Calculated properties

Within r2SCAN, IrCu3 (P-6m2) is found to have a ρ$_{0λ}$ along c of 11.25 10⁻¹⁶ Ω m².

Within evGW0@r²SCAN, calcium stannate (C2/m, No. 12) is found to have a calculated band gap E$_g$ of 4.53 eV. Experiment gives CaSnO3 (perovskite, Pnma) an optical gap of 4.44 eV.

Within r2SCAN, Al4 Ga1 Sb5 (I$\bar{4}$m2, No. 119) (remark: without LO-TO splitting) is found to have an ω$_{max}$(Γ) of 342 cm-1.

Within PBEsol, Cs1 O2 Sc1 (P6$_3$/mmc, No. 194) (on the lattice of CsLuO2) (remark: without LO-TO splitting) is found to have an ω$_{max}$(Γ) of 508 cm-1.

Within LAK, N5 Nb4 (I4/m, No. 87) is found to have a density of states within about 0.2 eV of the Fermi energy of 0.201 states/eV per atom.

H2 I5 In1 (P1, No. 1) was studied in HSE06+D3(BJ), where its calculated band gap E$_g$ equals 3.18 eV.

Within TM, B1 Ga3 P3 Sb1 (Amm2, No. 38) is found to have a cell volume per atom of 19.5 A^3/atom.

Within LDA, Al5 P1 Sb4 (R3m, No. 160) is found to have a conduction-band effective mass of 0.15 mₑ.

Within EAM (force field), Al1 Pd3 (P6$_3$/mmc, No. 194) (remark: without LO-TO splitting) is found to have an ω$_{max}$(Γ) of 287 cm-1.

tricalcium tungstate (P2$_1$/c, No. 14) (+2.4% biaxial strain in the (100) plane) was studied in r2SCAN, where its lowest q = 0 optical phonon frequency ν$_{opt}$ (minus sign if imaginary) equals 76.63 cm-1.

Co1 Ti2 (I4/mmm, No. 139) (at 2 GPa) was studied in HISS, where its calculated band gap E$_g$ equals 0.00 eV. Experimentally, Co1 Ti2 (Fd-3m) at ambient pressure has a band gap of 0 eV (a metal, no gap).

Within BLYP, CsYSe2 (P-3m1) is found to have a calculated band gap E$_g$ of 2.11 eV.

As1 Sc2 (P$\bar{6}$2m, No. 189) was studied in optB88-vdW, where its formation energy from the elements equals -0.99 eV/atom.

Al1 Ga3 N2 P2 (Amm2, No. 38) was studied in PBEsol, where its Voigt–Reuss–Hill shear modulus equals 64.73 GPa, its modulus of elasticity (Hill average) equals 164.6 GPa, its Poisson's ratio (Voigt–Reuss–Hill average) equals 0.271, its H$_V$ (empirical estimate) equals 9.775 GPa, its longitudinal wave velocity of the polycrystalline aggregate equals 6.811 km/s and its S-wave velocity of the polycrystalline material equals 3.815 km/s.

Within PBEsol, Ga1 In3 N5 Sc1 (R3m, No. 160) is found to have a cell volume per atom of 14.4 A^3/atom.

Within HSE06+D3(BJ), HfZrSnS6 (P312) is found to have an elastic stiffness constant C$_{13}$ of 13.27 GPa, an elastic stiffness constant C$_{33}$ of 47.64 GPa, an elastic stiffness constant C$_{44}$ of 12.90 GPa and a Poisson's ratio (Voigt–Reuss–Hill average) of 0.242.

HfMoTi2S8 (P3m1) was studied in rVV10, where its lowest q = 0 optical phonon frequency ν$_{opt}$ (minus sign if imaginary) equals 22.51 cm-1.

Within rVV10, H1 S2 Y1 (Pmn2$_1$, No. 31) is found to have a conduction-band effective mass of 1.35 mₑ.

Ba2CaRuS6 (I4/m) was studied in SevenNet-l3i5 (machine-learned potential) (remark: without LO-TO splitting), where its ω$_{max}$(Γ) equals 321 cm-1.

Pt1 S1 Se3 Ti1 (Pm, No. 6) (+0.75% biaxial strain in the (100) plane) was studied in rVV10 (remark: without LO-TO splitting), where its ω$_{max}$(Γ) equals 393 cm-1.

CaMnCr4Se8 (F-43m) (-1% uniaxial strain along [111]) was studied in PBEsol, where its cell volume per atom equals 22.0 A^3/atom.

Ga4 P4 S1 Zn1 (R3m, No. 160) was studied in PET-OMAD-S (machine-learned potential), where its formation energy from the elements equals -0.47 eV/atom.

Within LAK, Sc2Co3Pt (R-3m) is found to have a density of states within about 0.2 eV of the Fermi energy of 0.452 states/eV per atom, a spin polarization ratio near the Fermi energy of -25.70 % and a maximum site-projected spin moment of 1.745 μB.

Au2 Fe2 La3 (C2/m, No. 12) was studied in PBEsol, where its cell volume per atom equals 22.9 A^3/atom.